Simulation summary

the gas-phase reaction SbH2(OiPr) → SbH2 + OiPr / CCSD(T)//PBE0-D3(BJ) (remark: not checked against measurements) / bond-breaking enthalpy at 298 K: 278.1 kJ/mol
gas-phase reaction InHEt2 → InHEt + Et / r2SCAN-D4//PBE0-D3(BJ) (remark: not checked against measurements) / bond-breaking enthalpy at 298 K: 213.1 kJ/mol
gas-phase reaction TaF5(CO) → TaF5 + CO / r2SCAN-D4//PBE0-D3(BJ) (remark: not checked against measurements) / bond-breaking enthalpy at 298 K: 37.6 kJ/mol
the gas-phase reaction Ir(Me-amd)(C2H4)2 → Ir(C2H4)2 + Me-amd, Me-amd: N,N'-dimethylacetamidinato / r2SCAN-D4//PBE0-D3(BJ) (remark: not checked against measurements) / bond-breaking enthalpy at 298 K: 318.5 kJ/mol
gas-phase reaction NHI2 → NHI + I / ωB97M(2)//PBE0-D3(BJ) (remark: not checked against measurements) / bond-breaking enthalpy at 298 K: 139.0 kJ/mol
gas-phase reaction NbOBr3 → NbOBr2 + Br / ωB97M(2)//PBE0-D3(BJ) (remark: not checked against measurements) / bond-breaking enthalpy at 298 K: 370.7 kJ/mol
gas-phase reaction SiF3(NH2) → SiF3 + NH2 / PBE0-D3(BJ) (remark: not checked against measurements) / bond-breaking enthalpy at 298 K: 479.4 kJ/mol / entropy of reaction at 298 K and 1 bar: 152 J/(mol K)
gas-phase reaction SiMe3(CF3) → SiMe2(CF3) + Me / ωB97M(2)//PBE0-D3(BJ) / bond-breaking enthalpy at 298 K: 399.6 kJ/mol
the gas-phase reaction ZnH(NEt2) → ZnH + NEt2 / ωB97M(2)//PBE0-D3(BJ) (remark: not checked against measurements) / bond-breaking enthalpy at 298 K: 311.2 kJ/mol
gas-phase reaction CaF2 → CaF + F / ωB97M-V//PBE0-D3(BJ) (remark: not checked against measurements) / bond-breaking enthalpy at 298 K: 589.5 kJ/mol / reaction Gibbs free energy at 298 K and 1 bar: 556 kJ/mol / reaction Gibbs free energy at 500 K and 1 bar: 532 kJ/mol / reaction Gibbs free energy at 700 K and 1 bar: 507 kJ/mol
gas-phase reaction Ta(NMe2)2 → Ta(NMe2) + NMe2 / PBE0-D3(BJ) (remark: not checked against measurements) / bond-breaking enthalpy at 298 K: 386.4 kJ/mol / entropy of reaction at 298 K and 1 bar: 184 J/(mol K)
the gas-phase reaction GeMe3(SiCl3) → GeMe3 + SiCl3 / ωB97M(2)//PBE0-D3(BJ) / bond-breaking enthalpy at 298 K: 331.0 kJ/mol
gas-phase reaction TaF4(OtBu) → TaF3(OtBu) + F / ωB97M(2)//PBE0-D3(BJ) / bond-breaking enthalpy at 298 K: 585.5 kJ/mol
the gas-phase reaction Ca(thd)2 → Ca(thd) + thd, thd: 2,2,6,6-tetramethyl-3,5-heptanedionato / r2SCAN-D4//PBE0-D3(BJ) (remark: not checked against measurements) / bond-breaking enthalpy at 298 K: 512.1 kJ/mol
gas-phase reaction Mg(NH2)2 → Mg(NH2) + NH2 / r2SCAN-D4//PBE0-D3(BJ) (remark: not checked against measurements) / bond-breaking enthalpy at 298 K: 328.0 kJ/mol
the gas-phase reaction In(triaz) → In + triaz, triaz: 1,3-diisopropyltriazenido / ωB97M-V//PBE0-D3(BJ) (remark: not checked against measurements; unsure, as CCSD(T) disagrees; spin-orbit coupling is treated only roughly) / bond-breaking enthalpy at 298 K: 301.2 kJ/mol / reaction Gibbs free energy at 298 K and 1 bar: 263 kJ/mol / reaction Gibbs free energy at 500 K and 1 bar: 234 kJ/mol / reaction Gibbs free energy at 700 K and 1 bar: 206 kJ/mol